Q: What does r2SCAN give for an O atom (bonded to 4 Zn; 3.55 Å from the defect) at interstitial H (charge +1; as a hydroxyl; nearest metals Zn at 2.4 Å, Zn at 2.5 Å, Zn at 2.5 Å, Zn at 2.6 Å and Zn at 2.8 Å) in amorphous Ga-Zn oxide (Ga:Zn = 1:5) (remark: such values missed their lab check; a learned potential made the glass; includes a lasting rearrangement of the glass; the sign means little, as η is near 1)?
A: The ¹⁷O quadrupole coupling constant (C_Q) is 2.45 MHz and the asymmetry ηQ of the quadrupole coupling tensor is 0.99.

Q: What does r2SCAN give for Pt diffusion along the (11-21)[1-100] symmetric tilt grain boundary in hcp Ru (remark: this method missed its lab check)?
A: The segregation energy relative to the most stable site in bulk Ru (negative = favourable) is -0.15 eV.

Q: What does RPBE//rev-vdW-DF2 give for the reaction Al(CH3)3* + NiCl2* → Al(CH3)3Cl* + NiCl* on the Al-terminated Ni2Al3(10-11) surface (remark: this method puts whole depositions too far uphill)?
A: The surface reaction energy ΔE, each adsorbate in its own cell is -0.08 eV.

Task: estimate the r2SCAN+rVV10 result for the etch step SF6(g) → 2 F (each on 2 Hf) + SF4 (on 1 O), with the surface's O-Hf formed, and Hf-O parted (SF6 breaking its S-F bond) on bare (001) surface of monoclinic HfO2 (simulation cell with a 1.06 nm² cross-section parallel to the surface) (remark: the surface is metastable, as it has a lower form).
Answer: F-S separation at the saddle point (bond broken in the reaction) 2.27 Å and ν_imag of the transition state (lower bound) 229 cm^-1